First-principles data

compound	symmetry	method	result
rhombohedral SrLaRh	No. 166	r2SCAN+rVV10	shortest La–Rh bond length 2.75 Å; shortest Sr–Rh bond length 3.06 Å
CrSeS	P21/m	r2SCAN+rVV10	shortest Cr–S bond length 2.32 Å; shortest Cr–Se bond length 2.51 Å
orthorhombic Sc2ZrN2	No. 71	r2SCAN meta-GGA	shortest Sc–N bond length 2.20 Å; shortest Zr–N bond length 2.29 Å
TiTa2O6	C2/m	r2SCAN meta-GGA	shortest Ta–O bond length 1.93 Å; shortest Ti–O bond length 1.97 Å
hexagonal magnesium boron nitride	No. 194	r2SCAN meta-GGA	shortest B–N bond length 1.34 Å; shortest Mg–N bond length 2.04 Å
tetragonal MgHg4Se5	No. 119	r2SCAN+rVV10	shortest Mg–Se bond length 2.57 Å; shortest Hg–Se bond length 2.66 Å
LaScSb	I4/mmm	r2SCAN+rVV10	shortest Sc–Sb bond length 3.06 Å; shortest La–Sb bond length 3.30 Å
monoclinic PbInBr3	No. 11	r2SCAN+rVV10	shortest Pb–Br bond length 2.92 Å; shortest In–Br bond length 3.14 Å
ReGa3	P42/mnm	r2SCAN meta-GGA	shortest Re–Ga bond length 2.49 Å
gurimite (barium orthovanadate)	-	r2SCAN meta-GGA	shortest V–O bond length 1.70 Å; shortest Ba–O bond length 2.62 Å
monoclinic Fe(SO4)2	No. 12	r2SCAN+rVV10	shortest S–O bond length 1.43 Å; shortest Fe–O bond length 1.91 Å
Gd2TiO5	Pnma	r2SCAN meta-GGA	shortest Ti–O bond length 1.77 Å; shortest Gd–O bond length 2.31 Å